Simulation summary

Task: estimate the r2SCAN+U result for KSrFeAmO6 (F-43m).
Answer: Am 5f orbital occupancy per atom 5.8, normalized first moment of the occupied Am 5f projected density of states about the VBM -1.82 eV, O 2p orbital occupancy per atom 4.9 and normalized first moment of the occupied O 2p projected density of states about the VBM -2.49 eV

Task: estimate the r2SCAN result for SrGaPO (P6_3mc).
Answer: O 2p orbital occupancy per atom 5.2 and normalized first moment of the occupied O 2p projected density of states about the VBM -2.79 eV

Q: What does r2SCAN give for TcPt3 (I4/mmm)?
A: The Tc 4d orbital occupancy per atom is 6.0, the EF-referenced center of mass of the occupied Tc 4d partial DOS is -2.94 eV, the Pt 5d orbital occupancy per atom is 8.9 and the EF-referenced center of mass of the occupied Pt 5d partial DOS is -3.89 eV.

Task: estimate the r2SCAN+U result for KBaFeF6 (P312).
Answer: F 2p orbital occupancy per atom 5.8 and normalized first moment of the occupied F 2p projected density of states about the VBM -1.69 eV